r²SCAN predicts that a neutral vacancy on the In sublattice (V(In)) (site 3 of 3) in Sc₃In₅ in Cmmm (32-atom simulation cell, In-rich chemical potentials) has an E_f of 1.6 eV.
PET-OMat-S (machine-learned potential) predicts that Sn substituting for Co in Ta2Co in I4/mcm (1 in 8) has a substitution energy E_sub of 1.7 eV.
mBEEF predicts that an As atom occupying a P lattice site (As(P)) in Y₆SbP₂Se₃ in P1̄ (on 1 of 6 sublattice sites) has a DOS near E_F (about ±0.4 eV) of 0.317 states/eV per atom.
HSE gives Ir₂Ni in Immm a DOS near E_F (about ±0.2 eV) of 0.798 states/eV per atom and a mean carrier speed at the Fermi energy of 4.868 10⁵ m/s.
HISS gives a (001) slab of LiRuO₃ in Pnma (10.0 Å thick) an ionization potential (IP) of 6.7 eV.
GGA-PBEsol predicts that a C atom occupying a P lattice site (C(P)) in Ni₅ZnP in P4/mmm (on 1 of 4 sublattice sites) has a DOS near E_F (about ±0.4 eV) of 0.999 states/eV per atom.
HLE16 predicts that a (100) slab of HfSi₂C₃ in Imm2 (8.0 Å thick) has an ionization potential (IP) of 5.2 eV.
SCAN predicts that Mg₂HfGeO₆ in R3 (remark: doubtful) has a hole effective mass (harmonic mean over directions) of 1.655 m0.
HSE predicts that Mg₂Hg₃Zn₂Te₇ in P1 has a computed largest E_g near the Fermi energy of 1.274 eV and a computed HOMO-LUMO gap of 1.274 eV.
rVV10 predicts that a sheet of NbWMoSe₆ in Cm (2-layer stack) has an E_vac − E_F of 5.5 eV.
r²SCAN+rVV10 gives a Co atom occupying a Fe lattice site (Co(Fe)) in LaFeCN in P4/nmm (on 1 of 8 sublattice sites) a DOS near E_F (about ±0.4 eV) of 0.343 states/eV per atom.
PET-OMat-S (machine-learned potential) gives Ag₃Cu in R3̄m a mean atomic volume of 16 Å³ per atom.
GGA-PBEsol gives neutral interstitial Pd (Pdᵢ) in HfPtPd₂Te₈ in P3m1 (vs. pure elements, 36 atoms/cell) an E_f of -0.4 eV.
SevenNet-0 (machine-learned potential) gives a neutral Ni vacancy in Pd2Ni in I4/mmm (27-atom cell, Pd-rich) an E_f of 0.6 eV.
LDA predicts that a S atom occupying an O lattice site (S(O)) in ilmenite cadmium metastannate in R3̄ (on 1 of 24 sublattice sites) (remark: doubtful: it includes the strain energy of another functional's geometry) has a substitution energy E_sub of 3.1 eV.
r²SCAN predicts that a (010) slab of TiPdSi in Pnma (3.7 Å thick) has an average nearest-neighbour interatomic distance of 2.480 Å, a film thickness (nucleus to nucleus) of 2.592 Å and a separation of the closest pair of atoms of 2.442 Å.